Computed values

transition-state theory on r2SCAN+rVV10 gives the reaction HfCp2Me2 → C12H15Hf* + H* (by C-H scission; HfCp2Me2 = bis(cyclopentadienyl)dimethylhafnium) on W(110) (clean surface) (1.13 nm² slab cell, gas phase at 10 Pa) (remark: this method missed its lab check on sticking probabilities; a higher saddle may lie on the way; a lower path may exist; other bonds change too; with estimated vibrations) a log10 of the reverse rate constant in s⁻¹ (250 °C) of -18.4. transition-state theory on r2SCAN+rVV10 gives the reaction MoO2Br2 → MoO2Br2* (between the inhibitors) at a full inhibitor layer of aniline (bound by aniline → C6H6N* + ½ H2; 4.5 per nm²) on bare TiN(100) (1.78 nm² cell, gas at 10 Pa) (remark: not checked against measurements; from a constrained structure, not a true saddle; the top may be a constrained point on the way into the layer; with estimated vibrations) a log10 of the reverse rate constant in s⁻¹ (400 °C) of -9.7 and a log10 of the reaction probability per collision (400 °C) of -9.4.